compound	symmetry	method	result
Al5Zr4B3	#187	LDA	volume per atom 14.5 Å^3/atom
Zr3C2Si	#194	HSE03	calculated band gap 0.00 eV